First-principles data

Crystal  System  Method  Remark  Result
InGaZnO4 with an amorphous structure  O atom (bonded to 2 Ga and 1 Zn; 2.74 Å from the defect) at an O vacancy holding one H (charge -1; as H on metal; the missing O was bonded to 1 In and 2 Ga; nearest metals Ga at 1.5 Å, Zn at 1.6 Å, Zn at 2.3 Å, Ga at 2.5 Å and Ga at 3.0 Å)  HSE06 on r2SCAN geometries  such values missed their lab check; a learned potential made the glass; metals trap two of the electrons, and in HSE06 such forms are almost never as stable as charge +1  NQCC C_Q for ¹⁷O 4.27 MHz
amorphous 3:1:1 indium-gallium-zinc oxide  O atom (bonded to 3 In; 3.46 Å from the defect) at interstitial H (charge +1; as a hydroxyl; nearest metals Zn at 2.5 Å, In at 2.7 Å, Zn at 2.7 Å, In at 2.8 Å and Zn at 2.8 Å)  HSE06 on r2SCAN geometries  such values missed their lab check; a learned potential made the glass  NQCC C_Q for ¹⁷O 4.85 MHz
amorphous 1:2:1 indium-gallium-zinc oxide  O atom (bonded to 1 In, 2 Ga and 1 Zn; 2.98 Å from the defect) at interstitial H (charge -1; as a hydroxyl; nearest metals Zn at 2.3 Å, Zn at 2.4 Å, Ga at 2.5 Å, In at 2.7 Å and In at 3.0 Å)  HSE06 on r2SCAN geometries  such values missed their lab check; a learned potential made the glass; metals trap two of the electrons, and in HSE06 such forms are almost never as stable as charge +1  NQCC C_Q for ¹⁷O 3.93 MHz
amorphous 2:1:1 indium-gallium-zinc oxide  O atom (bonded to 2 In and 2 Zn at 1.92 to 2.17 Å), non-defective cell, melt-quench realization 1  HSE06 on r2SCAN geometries  such values missed their lab check; a learned potential made the glass; the sign means little, as η is near 1  NQCC C_Q for ¹⁷O -1.45 MHz
amorphous In-Ga-Zn oxide (In:Ga:Zn = 5:1:6)  O atom (bonded to 4 Zn; 3.29 Å from the defect) at an O vacancy holding one H (charge +1; as H on metal; the missing O was bonded to 1 In, 1 Ga and 1 Zn; nearest metals Ga at 1.8 Å, Zn at 2.0 Å, In at 2.5 Å, Zn at 3.3 Å and In at 3.8 Å)  HSE06 on r2SCAN geometries  such values missed their lab check; a learned potential made the glass  NQCC C_Q for ¹⁷O 2.45 MHz
amorphous 4:2:3 indium-gallium-zinc oxide  O atom (neighbours Ga at 1.81 Å (which has 4 O), Zn at 2.03 Å (4 O), In at 2.04 Å (6 O); 2.33 Å from the defect) at interstitial H (charge -1; as H on metal; nearest metals Zn at 1.6 Å, Zn at 2.0 Å, Ga at 2.5 Å, In at 3.2 Å and In at 3.2 Å)  HSE06 on r2SCAN geometries  such values missed their lab check; a learned potential made the glass; usually not the lowest form at this charge  NQCC C_Q for ¹⁷O -3.77 MHz; asymmetry parameter of the nuclear quadrupole interaction 0.79
amorphous 1:4:1 indium-gallium-zinc oxide  O atom (bonded to 1 In and 3 Ga; to 1 In and 2 Ga without the defect; 3.31 Å from the defect) at interstitial H (charge -1; as H on metal; nearest metals Ga at 1.6 Å, Ga at 2.9 Å, Ga at 3.1 Å, In at 3.2 Å and In at 3.2 Å)  r²SCAN  such values missed their lab check; a learned potential made the glass; usually not the lowest form at this charge; includes a lasting rearrangement of the glass  NQCC C_Q for ¹⁷O 2.78 MHz; asymmetry parameter of the nuclear quadrupole interaction 0.69
amorphous In-Zn oxide (In:Zn = 1:5)  O atom (bonded to 1 In and 3 Zn; 3.02 Å from the defect) at interstitial H (charge +1; as a hydroxyl; nearest metals Zn at 2.5 Å, Zn at 2.5 Å, Zn at 2.6 Å, Zn at 2.7 Å and Zn at 2.8 Å)  LAK on r2SCAN geometries  such values missed their lab check; a learned potential made the glass; includes a lasting rearrangement of the glass; the sign means little, as η is near 1  NQCC C_Q for ¹⁷O 2.23 MHz
amorphous In-Ga-Zn oxide (In:Ga:Zn = 1:1:2)  O atom (bonded to 2 In, 1 Ga and 1 Zn at 1.89 to 2.36 Å), defect-free, quenched sample 1  r2SCAN with semicore states  such values missed their lab check; a learned potential made the glass  NQCC C_Q for ¹⁷O 3.90 MHz
amorphous In-Zn oxide (In:Zn = 1:3)  O atom (bonded to 4 Zn at 1.94 to 2.22 Å), defect-free, quenched sample 2  r²SCAN  such values missed their lab check; a learned potential made the glass  NQCC C_Q for ¹⁷O 3.01 MHz; asymmetry parameter of the nuclear quadrupole interaction 0.37
amorphous 2:1:2 indium-gallium-zinc oxide  O atom (bonded to 2 In and 2 Zn; 3.49 Å from the defect) at an O vacancy holding one H (charge +1; as H on metal; the missing O was bonded to 3 In and 1 Zn; nearest metals Zn at 1.8 Å, In at 2.2 Å, In at 2.4 Å, In at 2.6 Å and In at 3.2 Å)  LAK on r2SCAN geometries  such values missed their lab check; a learned potential made the glass  NQCC C_Q for ¹⁷O 3.44 MHz
amorphous 1:1:4 indium-gallium-zinc oxide  O atom (bonded to 2 Ga and 1 Zn; 3.87 Å from the defect) at an O vacancy (charge +2; the missing O was bonded to 1 In, 1 Ga and 2 Zn; nearest metals Zn at 1.7 Å, Zn at 2.1 Å, Ga at 2.3 Å, In at 2.7 Å and Zn at 3.1 Å)  r²SCAN  such values missed their lab check; a learned potential made the glass  NQCC C_Q for ¹⁷O 5.66 MHz; asymmetry parameter of the nuclear quadrupole interaction 0.39
amorphous oxide of In and Zn in the atomic ratio 1:1  O atom (bonded to 1 In and 3 Zn; 3.24 Å from the defect) at an O vacancy (charge 0; the missing O was bonded to 1 In and 3 Zn; nearest metals In at 1.7 Å, Zn at 1.7 Å, Zn at 1.7 Å, Zn at 2.6 Å and Zn at 3.3 Å)  HSE06 on r2SCAN geometries  such values missed their lab check; a learned potential made the glass  NQCC C_Q for ¹⁷O 1.75 MHz
amorphous In-Ga-Zn oxide (In:Ga:Zn = 1:3:2)  O atom (bonded to 1 In and 2 Ga; 2.45 Å from the defect) at an O vacancy holding one H (charge +1; as H on metal; the missing O was bonded to 2 In and 1 Ga; nearest metals Ga at 1.8 Å, In at 2.1 Å, In at 2.2 Å, Ga at 3.1 Å and Ga at 3.2 Å)  r²SCAN  such values missed their lab check; a learned potential made the glass  NQCC C_Q for ¹⁷O 5.89 MHz; asymmetry parameter of the nuclear quadrupole interaction 0.30
amorphous oxide of In and Zn in the atomic ratio 5:1  O atom (bonded to 2 In and 2 Zn; 3.62 Å from the defect) at interstitial H (charge +1; as a hydroxyl; nearest metals In at 2.4 Å, Zn at 2.5 Å, In at 2.6 Å, Zn at 2.9 Å and In at 3.2 Å)  HSE06 on r2SCAN geometries  such values missed their lab check; a learned potential made the glass  NQCC C_Q for ¹⁷O 1.25 MHz
amorphous 1:3:6 indium-gallium-zinc oxide  O atom (neighbours Zn at 2.01 Å (which has 3 O), In at 2.07 Å (5 O), In at 2.08 Å (5 O); 3.13 Å from the defect) at an O vacancy holding one H (charge -1; as H on metal; the missing O was bonded to 1 Ga and 3 Zn; nearest metals Ga at 1.7 Å, Zn at 2.0 Å, Zn at 2.7 Å, Zn at 3.1 Å and Zn at 3.2 Å)  r²SCAN  such values missed their lab check; a learned potential made the glass; it may ionize in a larger cell; metals trap two of the electrons, and in HSE06 such forms are almost never as stable as charge +1  NQCC C_Q for ¹⁷O 5.38 MHz; asymmetry parameter of the nuclear quadrupole interaction 0.56
amorphous 2:3:1 indium-gallium-zinc oxide  O atom (bonded to 2 Ga and 1 Zn; 1.90 Å from the defect) at interstitial H (charge +1; as a hydroxyl; nearest metals Ga at 2.4 Å, Ga at 2.5 Å, Ga at 2.8 Å, Ga at 2.8 Å and In at 3.2 Å)  r²SCAN  such values missed their lab check; a learned potential made the glass  NQCC C_Q for ¹⁷O -3.79 MHz; asymmetry parameter of the nuclear quadrupole interaction 0.88
amorphous 2:2:1 indium-gallium-zinc oxide  O atom (bonded to 2 In and 1 Ga at 1.81 to 2.21 Å), non-defective cell, melt-quench realization 6  HSE06 on r2SCAN geometries  such values missed their lab check; a learned potential made the glass  NQCC C_Q for ¹⁷O 5.26 MHz